Q: What does r2SCAN with semicore states give for a Ga atom (bonded to 4 O at 1.83 to 1.84 Å) in amorphous oxide with a metal composition of In:Ga:Zn = 1:3:2 (sample 2, generated by quenching, no defect introduced) (remark: such values missed their lab check; a learned potential made the glass)?
A: The ⁷¹Ga QCC (C_Q) is 13.8 MHz.

Q: What does ωB97M-V//r2SCAN+rVV10 give for the reaction O-SiH2I* + NH3 → O-SiH2(NH2)* + HI (co-reactant's ligand exchange; following O-H* + SiH2I2 → O-SiH2I* + HI; the grafted Si is bonded to one O of the surface) on hydroxylated (101) surface of α-cristobalite SiO2, 4.9 OH nm⁻², all single silanols (1.63 nm² simulation cell) (remark: not checked against measurements)?
A: The adsorption energy before reaction (negative if bound) is -0.65 eV, the overall reaction energy, from separated reactants to separated products is 0.04 eV, the reaction energy from separated reactants to adsorbed products, before desorption is -0.21 eV and the E_des of the gaseous product is 0.25 eV.

Task: estimate the r2SCAN meta-GGA result for an O atom (bonded to 2 In and 2 Zn at 1.99 to 2.23 Å) (the lower in coupling of 2 such) in amorphous indium zinc oxide with an atomic In:Zn ratio of 1:2 (sample 1, generated by quenching, no defect introduced) (remark: such values missed their lab check; a learned potential made the glass).
Answer: nuclear quadrupole coupling constant C_Q of ¹⁷O -1.95 MHz and ηQ 0.50

Task: estimate the B2GP-PLYP-D3(BJ)//ωB97X-D3(BJ) result for the gas-phase EI fragmentation ZnH(CF3) + e⁻ → [Zn(CF3)]⁺ + H + 2e⁻ (remark: not checked against measurements).
Answer: 0 K thermochemical limit for the reaction 11.48 eV

Task: estimate the r2SCAN meta-GGA result for Cl substituting for P in InP (indium phosphide) (net charge +2 e).
Answer: off-center displacement of Cl 0.01 Å

Task: estimate the r2SCAN-D4//ωB97X-D3(BJ) result for the gas-phase dissociative ionization e⁻ + WCl5(OiPr) → WCl4(OiPr) + Cl⁺ + 2 e⁻ (remark: not checked against measurements).
Answer: 0 K thermochemical limit for the reaction 15.67 eV

Q: What does scalar-relativistic r2SCAN give for an isolated pair of neutral Cl and Y atoms (lowest electronic state found)?
A: The gap from the lowest to the next electron configuration found with the atoms 1.8 Å apart is 0.51 eV, the gap from the lowest to the next electron configuration found with the atoms 2 Å apart is 0.36 eV and the gap from the lowest to the next electron configuration found with the atoms 2.2 Å apart is 0.20 eV.

Task: estimate the PBE0-D3(BJ)/SMD//B3LYP-D4 result for the cleavage of the Ge–O bond by aqueous HF2⁻ in the Ge(OH)F2-OGe(OH)3 cluster model of GeO2 (with 3 extra explicit water molecules and 1 M etchant, via an associative route) (remark: this method missed its lab check; the change with temperature is unreliable).
Answer: log10 of the pseudo-first-order Eyring rate constant per bond in s⁻¹ at 80 °C and 1 mol/L etchant 7.8

Q: What does r2SCAN+rVV10//rev-vdW-DF2 give for the elementary step AlClF2* → AlClF* + F* at the Al/Ir-terminated (110) surface of IrAl (remark: the same calculation in rev-vdW-DF2 missed its lab check)?
A: The activation barrier relative to the adsorbed reactant is 0.84 eV and the apparent activation barrier, referenced to the gas-phase reactant is -1.63 eV.

Q: What does HISS give for As substituting for Si in beta-Si3N4 (space group P6_3/m) (total magnetic moment 0 μB for q = +1 and 1 μB for q = 0) (remark: one charge is never the lowest (negative U); such barriers missed their lab check, and real ones can be far lower)?
A: The ΔEb for electron capture, q = +1 (classical, from potential energy curves along the configuration coordinate) is 0.22 eV, the electron capture barrier from Marcus theory (initial charge state +1) is 0.06 eV, the hole capture barrier Eb (classical, CCD, initial charge state q = 0) is 1.33 eV and the Marcus barrier height for hole trapping at the defect with charge 0 is 1.07 eV.

Q: What does HISS give for a pair made of substitutional Sn and H at an interstitial site in Si (μ_tot(q = +1) = 0 μB, μ_tot(q = 0) = 1 μB, q = +1 in a metastable atomic configuration) (remark: one charge is never the lowest (negative U))?
A: The mass-weighted structural difference ΔQ = (Σ mi ΔR_i²)^½ between charge states +1 and 0 is 2.90 amu^½ Å and the ΔR_max between charge states +1 and 0 is 0.25 Å.

Q: What does RPBE + transition-state theory with r2SCAN vibrations give for Ni(ads) on the CsCl-type NiAl(110) surface (Al/Ni termination) (ideal bulk termination) (remark: the same calculation in r2SCAN missed its lab check on pure metals' adatoms)?
A: The log₁₀(D∥ / cm² s⁻¹) of the defect at 300 °C, parallel to [001] is -5.9, the log10 of the surface mass-transport diffusivity δD (cm³/s) at 100 °C along [001], stoichiometric crystal is -32.8, the log10 of the surface mass-transport diffusivity δD (cm³/s) at 300 °C along [001], stoichiometric crystal is -24.9 and the log10 of the surface mass-transport diffusivity δD (cm³/s) at 400 °C along [001], stoichiometric crystal is -22.8.

Task: estimate the transition-state theory on r2SCAN+rVV10 result for tetrakis(dimethylamido)hafnium adsorbed on a full inhibitor layer of butanethiol (bound by BuSH → C4H9S* + ½ H2; 5.6 per nm²), less one molecule per cell, on Cu(110) (clean surface) (1.08 nm² periodic slab model) (remark: not checked against measurements; with estimated vibrations).
Answer: Arrhenius Ea for molecular desorption at 250 °C 0.69 eV, log10 of the frequency factor for molecular desorption in s⁻¹ at 250 °C 19.1, log10[k_des,mol (s⁻¹)] at 150 °C 10.9 and log10[k_des,mol (s⁻¹)] at 250 °C 12.5

Q: What does DFT-LDA give for perovskite SrTiO3 with 1 La for Sr and 1 Al for Ti in 4 formula units (lowest arrangement found, (001) film clamped to the lattice of SrVO3, space group P2, pseudocubic axes a ≤ b) (remark: the same calculation in PBEsol on the r2SCAN+rVV10 structure missed its lab check; for one orientation of the dopants)?
A: The ion-clamped dielectric constant in the a direction is 5.65, the ion-clamped dielectric constant along b is 5.79 and the high-frequency dielectric constant along c is 5.69.

Task: estimate the ωB97X-D3(BJ) result for the gas-phase conversion of TiCl4 to Ti(SiCl3)Cl3 via silylation by Si2Cl6 with release of SiCl4.
Answer: r(Ti–Cl) of the reacting bond in the first reactant 2.16 Å, Ti–Cl Mayer bond order in the first reactant (reacting bond) 1.20, q(Ti) (Hirshfeld, reactant 1) 0.42 e, Si-Si bond length (reacting bond, second reactant) 2.31 Å, MBO(Si–Si) for the reacting bond in the second reactant 0.90 and Hirshfeld charge of the reacting Si atom in the second reactant 0.24 e

Q: What does PBEsol + transition-state theory with r2SCAN vibrations give for complex of one Cu atom on an Al site and one Al vacancy in tetragonal intermetallic CuAl2 (space group I4/mcm) (remark: the same calculation in r2SCAN missed its lab check on diffusion in compounds; a lower path may exist)?
A: The lg D of the defect itself, ⊥ c, 300 °C, D in cm² s⁻¹ is -8.9.